Simulation summary

Task: estimate the vdW-DF-cx result for the (100) facet of IrCoNi2Al4 in I4mm (10.0 Å thick).
Answer: electron work function 4.77 eV

Q: What does hybrid DFT (HSE06) give for the (10-10) facet of Hf3Ir2RhAl3 in P-62m (18.6 Å thick)?
A: The electron work function is 4.18 eV.

Task: estimate the hybrid DFT (HSE06) result for the (100) surface of NbRhAu in I4mm (8.4 Å film).
Answer: electron work function 4.34 eV

Task: estimate the DFT (r2SCAN) result for the (001) facet of PdAu4Ag4 in I4/mmm (8.0 Å thick).
Answer: electron work function 4.61 eV

Task: estimate the hybrid DFT (HSE06) result for a (001) film of ordered Mg2In2.5Ga0.5 (film thickness ~14 Å, plane indexed on the ordered lattice, Al replacing the outermost In atoms).
Answer: electron work function 3.85 eV

Task: estimate the DFT-PBEsol result for a (11-20) film of LaScNi2Si2 (film thickness ~8 Å, plane indexed on the ordered lattice, Y replacing the outermost La atoms).
Answer: electron work function 4.09 eV

Q: What does DFT (r2SCAN) give for a (100) film of SrLa4Pt4 (with a thickness of about 10 Å, orientation given in the ordered crystal's own axes)?
A: The electron work function is 2.95 eV.

Q: What does DFT-PBEsol give for the (100) facet of Cu2InFeSe4 in I-42m (11.3 Å thick)?
A: The electron work function is 4.58 eV.